compound	space group	case	theory	remark	result
SnSiO4	I-4	at 5 GPa	CHGNet 0.3.0+D3(BJ) (machine-learned potential)	doubtful: it relaxed to a cell whose proportions differ from the given one's by over 8%	volume per atom 12.8 Å³ per atom
Nb6Cu3Ag	Amm2	-2.25% biaxial strain in the (010) plane	r2SCAN	without LO-TO splitting	maximum zone-center phonon frequency (no LO-TO splitting) 263 1/cm
Ta2W4Mo	R-3m	-	rVV10	-	volume per atom 16.9 Å³ per atom
CuIn2	Fm-3m	-	HSE12s	-	calculated Eg 0.00 eV
Al3B2As5	Imm2	ε_biax = -1.5% in the (100) plane	PBE0	-	calculated Eg 2.04 eV
In3BP4	Amm2	-	PET-MAD-S 1.6 (machine-learned potential)	-	elastic Debye temperature θD 328.2 K
Ti6PdPt	Pm-3	ε_biax = +2.25% in the (110) plane	HSE06	-	calculated Eg 0.00 eV
Co3In2Ge	Cmmm	-	PET-OMat-S (machine-learned potential)	without LO-TO splitting	maximum zone-center phonon frequency (no LO-TO splitting) 268 1/cm
Ca4MgTe5	Immm	+2% biaxial strain in the (001) plane	r2SCAN	-	energy relative to the unstrained structure 6.363 meV/atom; average in-plane stress (tensile positive) 1.586 GPa
Sc4AuIn3	P4/mmm	-	PBEsol	without LO-TO splitting	maximum zone-center phonon frequency (no LO-TO splitting) 246 1/cm
ScInN2	C2/m	-	HSE06	-	calculated Eg 2.56 eV
MgYLu2O	P4/mmm	on the lattice of MgYSc2O	SCAN	-	D(E) averaged from about 0.2 eV below to about 0.2 eV above EF 0.487 states/eV per atom
V4GaGe	P4/mmm	-	SCAN	doubtful: it includes the strain energy of another functional's geometry	ΔEf -0.33 eV per atom
ScZrTaO6	P4_2nm	ε_biax = -2.4% in the (001) plane	PBEsol	without LO-TO splitting	maximum zone-center phonon frequency (no LO-TO splitting) 855 1/cm
ScIn3GaN5	R3m	-	PET-MAD-S 1.6+D3(BJ) (machine-learned potential)	without LO-TO splitting	maximum zone-center phonon frequency (no LO-TO splitting) 684 1/cm
NaLaRuH6	F-43m	-	PBEsol	-	K0 62 GPa